Simulation summary

Within DFT-PBE, Sc2MnRh5B2 (space group P4/mbm) is found to have a largest atomic moment of 3.60 μB, a magnetisation of 0.00 T, a size of the spin polarisation at Fermi level of 0.0 % and a lead of parallel spins over the best other order of -13 meV per magnetic atom. Within DFT (r2SCAN), triclinic Na4Hg3F13 (space group P-1) (remark: the magnetic order is undecided) is found to have a largest atomic moment of 0.33 μB, a magnetisation of 0.04 T and a lead of parallel spins over the best other order of -4 meV per magnetic atom. monoclinic FePtO3(OH) (space group P2_1) was studied in r2SCAN+U, where its largest atomic moment equals 3.91 μB, its magnetisation equals 0.00 T and its lead of parallel spins over the best other order equals -75.4 meV per magnetic atom. Within r2SCAN+U, monoclinic K5NiGe2O8 (space group Cc) (remark: the magnetic order is undecided) is found to have a largest atomic moment of 0.80 μB, a magnetisation of 0.04 T and a lead of parallel spins over the best other order of 0.0 meV per magnetic atom. Within r2SCAN+rVV10, tetragonal TlCuMnTe2 (space group I-4m2) is found to have a largest atomic moment of 4.11 μB, a magnetisation of 0.00 T and a lead of parallel spins over the best other order of -145 meV per magnetic atom. rhombohedral KRu(CO3)2 (space group R-3) was studied in DFT (r2SCAN), where its largest atomic moment equals 0.64 μB, its magnetisation equals 0.00 T and its lead of parallel spins over the best other order equals -7.3 meV per magnetic atom. monoclinic CsCrBr2Cl2 (space group C2/c) was studied in DFT-PBE, where its largest atomic moment equals 2.65 μB, its magnetisation equals 0.14 T and its lead of parallel spins over the best other order equals 0.0 meV per magnetic atom. Within DFT (r2SCAN), orthorhombic Sr2CoInO5 (space group Ima2) (remark: the magnetic order is undecided) is found to have a largest atomic moment of 2.35 μB, a magnetisation of 0.29 T, a size of the spin polarisation at Fermi level of 58 % and a lead of parallel spins over the best other order of 2 meV per magnetic atom. orthorhombic TiNiBe (space group Cmcm) was studied in DFT (r2SCAN) (remark: the magnetic order is undecided), where its largest atomic moment equals 0.37 μB, its magnetisation equals 0.15 T, its size of the spin polarisation at Fermi level equals 33 % and its lead of parallel spins over the best other order equals 3 meV per magnetic atom. rhombohedral FeCr3S6 (space group R3) was studied in DFT-PBEsol, where its largest atomic moment equals 2.41 μB, its magnetisation equals 0.29 T and its size of the spin polarisation at Fermi level equals 42 %. Within DFT (r2SCAN), LiFe2P2 (space group I4/mmm) is found to have a largest atomic moment of 0.86 μB, a magnetisation of 0.31 T, a size of the spin polarisation at Fermi level of 6 % and a lead of parallel spins over the best other order of 5 meV per magnetic atom. TiFeRu4Sn2 (space group I41/amd) was studied in r2SCAN+rVV10, where its largest atomic moment equals 3.37 μB, its magnetisation equals 0.41 T, its size of the spin polarisation at Fermi level equals 63 % and its lead of parallel spins over the best other order equals 76 meV per magnetic atom.